DFT results

α-cristobalite SiO<sub>2</sub>(101) terminated by 4.9 non-geminal single silanol groups per nm², reaction O-Si(OEt)3* + H2O → O-Si(OH)(OEt)2* + EtOH (co-reactant's ligand exchange; following O-H* + Si(OEt)4 → O-Si(OEt)3* + EtOH; the grafted Si is bonded to one O of the surface), 1.63 nm² cell | ωB97M-V//r2SCAN+rVV10 (remark: not checked against measurements) | adsorption energy before reaction (negative if bound): -0.68 eV | reaction energy (from the separated reactants to the separated products): 0.30 eV | reaction energy (from the separated reactants to the separated products, at the best site found): 0.15 eV | reaction energy (from the separated reactants to the adsorbed products, before desorption): -0.08 eV | desorption energy of the gaseous product: 0.38 eV
clean Si(001)-2×1 with a single Sn atom at the nearest non-bonded equivalent surface site, reaction SiH2Cl2(g) → SiHCl2* + H* (dissociative adsorption) at the two atoms of one dimer (bare Si and bare Si), 2.36 nm² cell | rev-vdW-DF2//r2SCAN+rVV10 (remark: not checked against measurements) | adsorption energy before reaction (negative if bound): -0.51 eV | reaction energy (from the separated reactants to the product): -2.15 eV